Within HISS, an O vacancy with added SH near the interface of amorphous Al2O3 on amorphous InGaZnO4 (0.6 Å into the amorphous Al2O3 from interface 1) (remark: one site in one model; a metastable level in HSE06; the glass itself may hold the carrier; the passivant doesn't stay bonded at the defect; the same calculation in HSE06 missed its lab check) is found to have a thermodynamic charge-state transition energy (+3/+2) measured from the valence band top of amorphous InGaZnO4 of 3.03 eV.

Within hybrid DFT (HSE06), missing O atom with H added, near the boundary of amorphous SiO2 on amorphous InGaZnO4 (model 2) (at a depth of 6.6 Å in amorphous InGaZnO4 from interface 1) (remark: one site in one model; one charge is only metastable; the glass itself may hold the carrier; the passivant doesn't stay bonded at the defect; includes a wider rearrangement of the stack; its depth differs with its charge; this method missed its lab check) is found to have a thermodynamic charge-state transition energy (+3/+1) measured from the valence band top of amorphous InGaZnO4 of 2.90 eV.